DFT results

HSE06 hybrid DFT run on trigonal GeSi₇C₈ (P3m1, #156) finished: theoretical electronic band gap = 3.18 eV
r2SCAN meta-GGA run on BiCu3Se4 (I-42m) finished: theoretical electronic band gap = 0.00 eV
DD-r2SCANH with spin-orbit coupling run on tetragonal AgCuBeSiTe₄ (I4̄, #82) finished: theoretical electronic band gap = 1.32 eV
HSE06 hybrid DFT run on orthorhombic AlGeAsO₆ (Pmn2₁, #31) finished: theoretical electronic band gap = 3.31 eV